DFT results

Within LAK on r2SCAN geometries, an O atom (bonded to 1 In and 2 Ga; 3.49 Å from the defect) at an O vacancy holding one H (charge -1; as H on metal; the missing O was bonded to 1 In and 2 Ga; nearest metals Ga at 1.6 Å, In at 1.7 Å, Ga at 2.1 Å, Ga at 3.2 Å and Ga at 3.8 Å) in amorphous indium gallium oxide with an atomic In:Ga ratio of 1:2 (remark: such values missed their lab check; a learned potential made the glass; metals trap two of the electrons, and in HSE06 such forms are almost never as stable as charge +1) is found to have a ¹⁷O C_Q of 4.83 MHz. An O atom (bonded to 3 Ga; 3.39 Å from the defect) at interstitial H (charge -1; as a hydroxyl; nearest metals Ga at 2.5 Å, Ga at 2.5 Å, Ga at 2.6 Å, Ga at 2.6 Å and Ga at 3.0 Å) in amorphous In-Ga oxide (In:Ga = 1:5) was studied in LAK on r2SCAN geometries (remark: such values missed their lab check; a learned potential made the glass; metals trap two of the electrons, and in HSE06 such forms are almost never as stable as charge +1), where its ¹⁷O C_Q equals 5.66 MHz. An O atom (bonded to 3 Ga and 1 Zn at 1.90 to 2.29 Å) in amorphous gallium zinc oxide with an atomic Ga:Zn ratio of 5:1 (defect-free, quenched sample 7) was studied in r2SCAN (remark: such values missed their lab check; a learned potential made the glass), where its ¹⁷O C_Q equals -3.63 MHz and its EFG asymmetry parameter η equals 0.82. An O atom (bonded to 2 In and 2 Zn at 1.99 to 2.19 Å) in amorphous In-Zn oxide (In:Zn = 1:2) (defect-free, quenched sample 3) was studied in r2SCAN (remark: such values missed their lab check; a learned potential made the glass), where its ¹⁷O C_Q equals -2.84 MHz and its EFG asymmetry parameter η equals 0.82. An O atom (bonded to 1 In, 1 Ga and 2 Zn; 3.40 Å from the defect) at an O vacancy holding two H (charge +2; as one H on metal and a hydroxyl; the missing O was bonded to 4 Zn; nearest metals Zn at 1.9 Å, Zn at 1.9 Å, Zn at 2.0 Å, Zn at 2.0 Å and Ga at 3.6 Å) in amorphous In-Ga-Zn oxide (In:Ga:Zn = 5:1:6) was studied in HSE06 on r2SCAN geometries (remark: such values missed their lab check; a learned potential made the glass), where its ¹⁷O C_Q equals 2.34 MHz. An O atom (bonded to 4 Zn; 3.39 Å from the defect) at interstitial H (charge -1; as a hydroxyl; nearest metals Zn at 2.3 Å, Zn at 2.4 Å, Zn at 2.6 Å, Ga at 2.6 Å and Zn at 2.6 Å) in amorphous gallium zinc oxide with an atomic Ga:Zn ratio of 1:5 was studied in HSE06 on r2SCAN geometries (remark: such values missed their lab check; a learned potential made the glass; metals trap two of the electrons, and in HSE06 such forms are almost never as stable as charge +1; includes a lasting rearrangement of the glass), where its ¹⁷O C_Q equals 1.98 MHz. Within HSE06 on r2SCAN geometries, an O atom (bonded to 3 In; 2.85 Å from the defect) at an O vacancy holding two H (charge 0; as two H on metals; the missing O was bonded to 1 In and 2 Ga; nearest metals Ga at 2.0 Å, Ga at 2.2 Å, In at 2.7 Å, In at 3.4 Å and In at 3.6 Å) in amorphous In-Ga-Zn oxide (In:Ga:Zn = 3:1:1) (remark: such values missed their lab check; a learned potential made the glass) is found to have a ¹⁷O C_Q of 5.11 MHz. An O atom (bonded to 3 In; 2.03 Å from the defect) at interstitial H (charge -1; as a hydroxyl; nearest metals In at 2.5 Å, In at 2.5 Å, In at 2.6 Å, In at 2.9 Å and In at 2.9 Å) in amorphous indium zinc oxide with an atomic In:Zn ratio of 5:1 was studied in LAK on r2SCAN geometries (remark: such values missed their lab check; a learned potential made the glass; the structure isn't a minimum in HSE06; it may ionize in a larger cell; metals trap two of the electrons, and in HSE06 such forms are almost never as stable as charge +1; includes a lasting rearrangement of the glass), where its ¹⁷O C_Q equals 4.87 MHz. An O atom (bonded to 2 Ga and 1 Zn; 3.05 Å from the defect) at interstitial H (charge -1; as a hydroxyl; nearest metals Zn at 2.3 Å, Ga at 2.3 Å, In at 2.5 Å, Ga at 2.8 Å and Ga at 3.0 Å) in amorphous indium gallium zinc oxide with an atomic ratio of In:Ga:Zn = 1:4:1 was studied in LAK on r2SCAN geometries (remark: such values missed their lab check; a learned potential made the glass; metals trap two of the electrons, and in HSE06 such forms are almost never as stable as charge +1), where its ¹⁷O C_Q equals 4.34 MHz. An O atom (bonded to 4 In; 2.63 Å from the defect) at an O vacancy (charge 0; the missing O was bonded to 4 In; nearest metals In at 1.7 Å, In at 2.1 Å, In at 2.1 Å, In at 2.3 Å and Ga at 3.3 Å) in amorphous In-Ga-Zn oxide (In:Ga:Zn = 3:2:1) was studied in LAK on r2SCAN geometries (remark: such values missed their lab check; a learned potential made the glass), where its ¹⁷O C_Q equals 2.26 MHz. Within HSE06 on r2SCAN geometries, an O atom (bonded to 1 Ga and 3 Zn; 3.75 Å from the defect) at interstitial H (charge +1; as a hydroxyl; nearest metals Ga at 2.5 Å, Zn at 2.6 Å, In at 3.0 Å, Zn at 3.0 Å and Zn at 3.1 Å) in amorphous indium gallium zinc oxide with an atomic ratio of In:Ga:Zn = 1:3:6 (remark: such values missed their lab check; a learned potential made the glass) is found to have a ¹⁷O C_Q of -2.13 MHz. An O atom (bonded to 2 In and 1 Zn; 2.86 Å from the defect) at interstitial H (charge +1; as a hydroxyl; nearest metals Zn at 2.5 Å, In at 2.7 Å, Zn at 3.0 Å, Zn at 3.1 Å and Ga at 3.4 Å) in low-density amorphous InGaZnO4 (5.24 g/cm³) was studied in HSE06 on r2SCAN geometries (remark: such values missed their lab check; a learned potential made the glass; includes a lasting rearrangement of the glass), where its ¹⁷O C_Q equals 4.15 MHz. An O atom (bonded to 1 Ga and 3 Zn; 2.45 Å from the defect) at an O vacancy holding one H (charge +1; as H on metal; the missing O was bonded to 1 Ga and 3 Zn; nearest metals Zn at 1.8 Å, Zn at 1.8 Å, Zn at 2.2 Å, Ga at 2.7 Å and Zn at 3.3 Å) in amorphous indium gallium zinc oxide with an atomic ratio of In:Ga:Zn = 1:1:2 was studied in HSE06 on r2SCAN geometries (remark: such values missed their lab check; a learned potential made the glass), where its ¹⁷O C_Q equals -2.07 MHz. Within r2SCAN, an O atom (bonded to 2 In and 1 Ga at 1.82 to 2.19 Å) in amorphous indium gallium zinc oxide with an atomic ratio of In:Ga:Zn = 5:1:3 (defect-free, quenched sample 5) (remark: such values missed their lab check; a learned potential made the glass) is found to have a ¹⁷O C_Q of 2.77 MHz and an EFG asymmetry parameter η of 0.24. An O atom (bonded to 1 In, 1 Ga and 2 Zn; 2.97 Å from the defect) at an O vacancy holding two H (charge 0; as two H on metals; the missing O was bonded to 2 In and 1 Zn; nearest metals Zn at 2.0 Å, In at 2.1 Å, Zn at 2.9 Å, In at 3.1 Å and Zn at 3.4 Å) in amorphous indium gallium zinc oxide with an atomic ratio of In:Ga:Zn = 2:1:2 was studied in r2SCAN (remark: such values missed their lab check; a learned potential made the glass; includes a lasting rearrangement of the glass; the sign means little, as η is near 1), where its ¹⁷O C_Q equals -1.72 MHz and its EFG asymmetry parameter η equals 0.99. An O atom (bonded to 1 In, 1 Ga and 2 Zn; 3.62 Å from the defect) at an O vacancy holding two H (charge +2; as one H on metal and a hydroxyl; the missing O was bonded to 1 Ga and 3 Zn; nearest metals Zn at 1.8 Å, Zn at 1.9 Å, Ga at 2.2 Å, Zn at 2.9 Å and Ga at 3.3 Å) in amorphous In-Ga-Zn oxide (In:Ga:Zn = 1:3:2) was studied in HSE06 on r2SCAN geometries (remark: such values missed their lab check; a learned potential made the glass), where its ¹⁷O C_Q equals -1.56 MHz.